Calculated properties

compound, theory, remark, result
amorphous In0.71Sn0.15W0.14Ox, r²SCAN+rVV10, a learned potential made the glass, density 6.874 g/cm³; Young's modulus 97.5 GPa; mean coordination of the cations 5.67; mean bond length 2.103 Å; formation energy -1.87 eV/atom
"amorphous SiBCH (atomic ratio Si:B:C:H = 37:18:5:40, ρ = 1.777 g/cm³)", r²SCAN+rVV10, a learned potential made the glass, Young's modulus 60.0 GPa; mean coordination 4.51; mean bond length 2.133 Å; formation energy 0.101 eV/atom; pressure 0.56 GPa
amorphous ZrTiSiOx (Zr:Ti:Si = 58:30:12), DFT (r2SCAN), a learned potential made the glass, static dielectric constant 21.6
amorphous Al48Zr35Hf17 oxide, r²SCAN with HSE06's shift, a learned potential made the glass, calculated Tauc gap 5.36 eV; refractive index at 633 nm 1.958
amorphous Ta71Hf24Al5 oxide, r²SCAN+rVV10, a learned potential made the glass, density 7.849 g/cm³; Young's modulus 105 GPa; mean coordination of the cations 5.77; mean bond length 1.995 Å; formation energy -3.18 eV/atom
amorphous Ti0.63Ta0.24La0.13Ox, r²SCAN with HSE06's shift, a learned potential made the glass, calculated Tauc gap 4.21 eV; refractive index at 633 nm 2.294
amorphous Zr0.48La0.26Si0.14Ti0.12Ox, r²SCAN with HSE06's shift, a learned potential made the glass, calculated Tauc gap 4.57 eV; refractive index at 633 nm 2.076
Co0.73Zr0.15Ni0.12 glass, DFT (r2SCAN), a learned potential made the glass, density 8.459 g/cm³; mean coordination 12.4; mean bond length 2.604 Å; formation energy -0.0205 eV/atom